Calculated properties

[r²SCAN + SOC] LaPd₂H₃ in Cc: magnitude of the valence-band spin splitting = 11 meV, spin splitting of the conduction band = 32 meV
[r²SCAN + SOC] KAg₂AsSe₃S in Cm: magnitude of the valence-band spin splitting = 4 meV, valence-band spin-splitting coefficient α = 0.15 eV Å, spin splitting of the conduction band = 0.00 meV, spin-splitting parameter α of the conduction band = 0.12 eV Å
[r²SCAN + SOC] BaS3 in P-421m: magnitude of the valence-band spin splitting = 0.00 meV, spin splitting of the conduction band = 0.00 meV
[r²SCAN + SOC] C2H8N10O4 in P21/c: magnitude of the valence-band spin splitting = 0.00 meV, valence-band spin-splitting coefficient α = 0.00 eV Å, spin splitting of the conduction band = 0.00 meV, spin-splitting parameter α of the conduction band = 0.00 eV Å
[r²SCAN + SOC] Na2TlSbF6 in R3: magnitude of the valence-band spin splitting = 4 meV, spin splitting of the conduction band = 15 meV, spin-splitting parameter α of the conduction band = 0.26 eV Å
[r²SCAN + SOC] Y₄Te₃S₄ in C2/m: magnitude of the valence-band spin splitting = 0.00 meV, valence-band spin-splitting coefficient α = 0.00 eV Å, spin splitting of the conduction band = 0.00 meV, spin-splitting parameter α of the conduction band = 0.00 eV Å
[r²SCAN + SOC] C₁₄H₁₈O₃ in P1: magnitude of the valence-band spin splitting = 2 meV, spin splitting of the conduction band = 0.00 meV
[r²SCAN + SOC] PtO₂N₂ in R3̄m: magnitude of the valence-band spin splitting = 0.00 meV, valence-band spin-splitting coefficient α = 0.00 eV Å, spin splitting of the conduction band = 0.00 meV, spin-splitting parameter α of the conduction band = 0.00 eV Å
[r²SCAN + SOC] LuAgSe₂ in P3̄m1: magnitude of the valence-band spin splitting = 0.00 meV, valence-band spin-splitting coefficient α = 0.00 eV Å, spin splitting of the conduction band = 0.00 meV, spin-splitting parameter α of the conduction band = 0.00 eV Å
[r²SCAN + SOC] NbN in I41md: magnitude of the valence-band spin splitting = 18 meV, spin splitting of the conduction band = 42 meV
[r²SCAN + SOC] AlSeI in Pca2₁: magnitude of the valence-band spin splitting = 210 meV, valence-band spin-splitting coefficient α = 0.61 eV Å, spin splitting of the conduction band = 0.00 meV
[r²SCAN + SOC] C₁₆H₁₆N₂O₂Pd in P2₁/c: magnitude of the valence-band spin splitting = 0.00 meV, valence-band spin-splitting coefficient α = 0.00 eV Å, spin splitting of the conduction band = 0.00 meV, spin-splitting parameter α of the conduction band = 0.00 eV Å
[r²SCAN + SOC] AgBr2Cl in Cm: magnitude of the valence-band spin splitting = 0.00 meV, valence-band spin-splitting coefficient α = 0.11 eV Å, spin splitting of the conduction band = 0.00 meV, spin-splitting parameter α of the conduction band = 0.08 eV Å
[r²SCAN + SOC] K₂MgSnPo₄ in I4̄2m: magnitude of the valence-band spin splitting = 10 meV, valence-band spin-splitting coefficient α = 0.24 eV Å, spin splitting of the conduction band = 2 meV, spin-splitting parameter α of the conduction band = 0.16 eV Å
[r²SCAN + SOC] Cu₂BeSiSe₄ in I4̄2m: magnitude of the valence-band spin splitting = 0.00 meV, spin splitting of the conduction band = 0.00 meV, spin-splitting parameter α of the conduction band = 0.09 eV Å
[r²SCAN + SOC] CuSnAsS₄ in Imma: magnitude of the valence-band spin splitting = 0.00 meV, valence-band spin-splitting coefficient α = 0.00 eV Å, spin splitting of the conduction band = 0.00 meV, spin-splitting parameter α of the conduction band = 0.00 eV Å
[r²SCAN + SOC] Na₂HgSiS₄ in I4̄: magnitude of the valence-band spin splitting = 6 meV, valence-band spin-splitting coefficient α = 0.12 eV Å, spin splitting of the conduction band = 0.00 meV
[r²SCAN + SOC] CeBiNSe₂ in P4/nmm: magnitude of the valence-band spin splitting = 0.00 meV, valence-band spin-splitting coefficient α = 0.00 eV Å, spin splitting of the conduction band = 0.00 meV, spin-splitting parameter α of the conduction band = 0.00 eV Å
[r²SCAN + SOC] Tl2(HF2)F in Immm: magnitude of the valence-band spin splitting = 0.00 meV, valence-band spin-splitting coefficient α = 0.00 eV Å, spin splitting of the conduction band = 0.00 meV, spin-splitting parameter α of the conduction band = 0.00 eV Å
[r²SCAN + SOC] TlNb(PO₄)₂ in C2/m: magnitude of the valence-band spin splitting = 0.00 meV, valence-band spin-splitting coefficient α = 0.00 eV Å, spin splitting of the conduction band = 0.00 meV, spin-splitting parameter α of the conduction band = 0.00 eV Å
[r²SCAN + SOC] Bi₂MgSe₄ in R3̄m: magnitude of the valence-band spin splitting = 0.00 meV, valence-band spin-splitting coefficient α = 0.00 eV Å, spin splitting of the conduction band = 0.00 meV, spin-splitting parameter α of the conduction band = 0.00 eV Å
[r²SCAN + SOC] SrAs₂O₄ in C2/m: magnitude of the valence-band spin splitting = 0.00 meV, valence-band spin-splitting coefficient α = 0.00 eV Å, spin splitting of the conduction band = 0.00 meV, spin-splitting parameter α of the conduction band = 0.00 eV Å
[r²SCAN + SOC] Sr₇Ca₂Al₃O₁₂F₃ in P1: magnitude of the valence-band spin splitting = 0.00 meV, spin splitting of the conduction band = 0.00 meV
[r²SCAN + SOC] Ga₄SiO₈ in C2/m: magnitude of the valence-band spin splitting = 0.00 meV, valence-band spin-splitting coefficient α = 0.00 eV Å, spin splitting of the conduction band = 0.00 meV, spin-splitting parameter α of the conduction band = 0.00 eV Å
[r²SCAN + SOC] C₂₀H₁₂FeN₈Pd in P1̄: magnitude of the valence-band spin splitting = 0.00 meV, valence-band spin-splitting coefficient α = 0.00 eV Å, spin splitting of the conduction band = 0.00 meV, spin-splitting parameter α of the conduction band = 0.00 eV Å
[r²SCAN + SOC] C₁₁H₁₀Br₂O₃ in P2₁: magnitude of the valence-band spin splitting = 4 meV, spin splitting of the conduction band = 0.00 meV
[r²SCAN + SOC] Li₄BeO₃ in Cc: magnitude of the valence-band spin splitting = 3 meV, spin splitting of the conduction band = 0.00 meV
[r²SCAN + SOC] C17H14O6 in P-1: magnitude of the valence-band spin splitting = 0.00 meV, valence-band spin-splitting coefficient α = 0.00 eV Å, spin splitting of the conduction band = 0.00 meV, spin-splitting parameter α of the conduction band = 0.00 eV Å
[r²SCAN + SOC] C15H22O2 in P21: magnitude of the valence-band spin splitting = 0.00 meV, spin splitting of the conduction band = 0.00 meV
[r²SCAN + SOC] C13H19N3S2 in P-1: magnitude of the valence-band spin splitting = 0.00 meV, valence-band spin-splitting coefficient α = 0.00 eV Å, spin splitting of the conduction band = 0.00 meV, spin-splitting parameter α of the conduction band = 0.00 eV Å
[r²SCAN + SOC] SrPtS₃ in Pnma: magnitude of the valence-band spin splitting = 0.00 meV, valence-band spin-splitting coefficient α = 0.00 eV Å, spin splitting of the conduction band = 0.00 meV, spin-splitting parameter α of the conduction band = 0.00 eV Å
[r²SCAN + SOC] C₁₂H₁₅ClFN in P2₁: magnitude of the valence-band spin splitting = 0.00 meV, spin splitting of the conduction band = 0.00 meV